formula  space group  theory  largest long-lived d-shell local moment in the paramagnetic state [μB]  largest instantaneous d-electron local moment [μB]  quasiparticle mass enhancement 1/Z
W₇Rh₆  R3̄m  PBEsol+DMFT  0.044  1.284  1.044